First-principles data

HfGeO4 [Pnc2]; MACE-MPA-0 (machine-learned potential) (remark: doubtful: it relaxed to a cell whose proportions differ from the given one's by over 8%); incompressibility 230 GPa; vs measured: HfGeO4 (I41/a): bulk modulus 242 GPa
MgAlCH [P4/mmm, #123]; GGA-PBEsol; incompressibility 126 GPa
SnSi5 [P3m1, #156]; GGA-PBEsol; incompressibility 79 GPa
Co7Cu3 [Amm2, #38]; PET-OMat-S (machine-learned potential); incompressibility 175 GPa
Ta4MoC5 [R-3m, #166]; PET-MAD-S 1.6 (machine-learned potential); incompressibility 264 GPa
Pb2CGe [P3m1, #156]; PET-OMat-S (machine-learned potential); incompressibility 46 GPa
AgI [Fm-3m]; PBEsol+D3(BJ); incompressibility 56 GPa; vs measured: bulk modulus 26 GPa (B1, 298 K, high-pressure phase, extrapolated to zero pressure, Birch-Murnaghan fit with K0' assumed 5.4, high-pressure X-ray diffraction)
BaGe6N8 [Imm2, #44]; PET-MAD-S 1.6 (machine-learned potential); incompressibility 123 GPa